Calculated properties

According to r2SCAN, TaCu (Pm-3m) has a density of states within about 0.2 eV of the Fermi level of 0.365 states/eV per atom and a mean Fermi velocity of 3.352 10⁵ m/s.

According to r2SCAN, TaNb2Ni2Al7 (Cm) has a formation energy of -0.31 eV per atom.

According to M06-SX, CrAsSe (Pca21) (spins parallel) has a net magnetic moment of 1.00 μB per atom.

At the PBEsol level, KSrCO3F (P-6m2) (-3% biaxial strain in the (0001) plane) (remark: without LO-TO splitting) shows a highest zone-center phonon frequency of 1452 cm⁻¹.